Sb substituting for Ge in Pt2GeSi in Pmc21 (1 in 8) was studied in PBE (remark: doubtful: it includes the strain energy of another functional's geometry), where its substitution energy E_sub equals 1.23 eV.

Within PBE, O_N (next to 4 Ga) in Ga2AlN3 in P3m1 (+4.5% equibiaxial strain in (0001) ∥ cubic {111}, replacing 1 in every 12) (remark: doubtful: it includes the strain energy of another functional's geometry) is found to have a substitution energy E_sub of -1.16 eV.

Al_Si in ZrSiC2 in R3m (substituted fraction x = 1/7) was studied in PBEsol, where its substitution energy E_sub equals 0.82 eV.

Zn substituting for Ag (next to 3 Br and 3 Cl) in Ag3ClBr2 in P-3m1 (1 in 12) was studied in PBE, where its substitution energy E_sub equals 0.30 eV.

Within PBEsol, S_Se in ThOSe (thorium oxyselenide) in P4/nmm (substituted fraction x = 1/8) is found to have a substitution energy E_sub of -0.34 eV.

Within WC, Cl_Se in HgZnSSe in Pmm2 (substituted fraction x = 1/8) (remark: doubtful: it includes the strain energy of another functional's geometry) is found to have a substitution energy E_sub of 0.16 eV.

Within PET-OMat-S (machine-learned potential), Nb_Ti in TiAu4 in C2/m (substituted fraction x = 1/6) is found to have a substitution energy E_sub of 1.27 eV.

Within PBEsol+D3, Se substituting for P (site 2 of 6) in InGaP2 in Cm (1 in 18) (remark: doubtful: it includes the strain energy of another functional's geometry) is found to have a substitution energy E_sub of 0.51 eV.

In_Hg in defect chalcopyrite mercury thiogallate (substituted fraction x = 1/5) was studied in LDA (remark: doubtful: it includes the strain energy of another functional's geometry), where its substitution energy E_sub equals 0.29 eV.

Within SevenNet-0 (machine-learned potential), As_Te in PdTe2 (palladium ditelluride) in Pa-3 (substituted fraction x = 1/16) (remark: doubtful: it includes the strain energy of another functional's geometry) is found to have a substitution energy E_sub of 0.09 eV.

F_N in Ti4C3N in Pm-3m (substituted fraction x = 1/4) was studied in SevenNet-l3i5 (machine-learned potential), where its substitution energy E_sub equals -1.47 eV.

Al_Ge in ordered Ge1.5Si1.5N4 in R3 (substituted fraction x = 1/6) was studied in PW91 (remark: doubtful: it includes the strain energy of another functional's geometry), where its substitution energy E_sub equals -1.73 eV.

Within MACE-MPA-0 (machine-learned potential), H_O in BaSrNb2O6 in I4/mmm (substituted fraction x = 1/18) is found to have a substitution energy E_sub of 4.49 eV.

Within PBEsol, Ca substituting for Sr (10-fold site) in Sr4As2O in I4/mmm (1 in 20) (remark: doubtful) is found to have a substitution energy E_sub of 0.18 eV.

Sb_Ge (site 1 of 2) in ordered GeS0.5Te0.5 in Cm (substituted fraction x = 1/18) was studied in PET-OMat-S (machine-learned potential), where its substitution energy E_sub equals 0.44 eV.

P substituting for O (next to 2 Hf) in Ba3HfTi2O9 in Cmm2 (1 in 18) was studied in PBEsol, where its substitution energy E_sub equals 7.98 eV.

Within PBE, In_Sn in Y2Al3SnSi in Cm (substituted fraction x = 1/4) (remark: doubtful: it includes the strain energy of another functional's geometry) is found to have a substitution energy E_sub of 0.25 eV.

Ni substituting for Al in Al4As3P in P-43m (1 in 16) was studied in PBE (remark: doubtful), where its substitution energy E_sub equals 2.23 eV.

C_N in Li4NF in I41/a (substituted fraction x = 1/8) was studied in PBEsol, where its substitution energy E_sub equals 4.14 eV.

Sb_Ti (site 2 of 2) in ordered Hf0.2Ti0.8Se2 in P-3m1 (substituted fraction x = 1/12) was studied in PET-OMat-S (machine-learned potential) (remark: doubtful: it includes the strain energy of another functional's geometry), where its substitution energy E_sub equals 3.19 eV.

Within PBE, Re_Mo (site 3 of 3) in ordered W0.25Mo0.75S2 in Pmm2 (substituted fraction x = 1/6) (remark: doubtful: it includes the strain energy of another functional's geometry) is found to have a substitution energy E_sub of 1.80 eV.

Within r2SCAN+D3(BJ), P_Si (site 5 of 5) in Si5C3Ge2 in Cm (substituted fraction x = 1/15) (remark: doubtful: it includes the strain energy of another functional's geometry) is found to have a substitution energy E_sub of 0.32 eV.

Within PBEsol, In substituting for Si (site 1 of 2) in ScSi2TaO8 in I-4m2 (1 in 6) is found to have a substitution energy E_sub of 8.33 eV.

Within PBEsol, Ga_Si (site 1 of 2) in alpha-silicon nitride (substituted fraction x = 1/12) is found to have a substitution energy E_sub of 3.84 eV.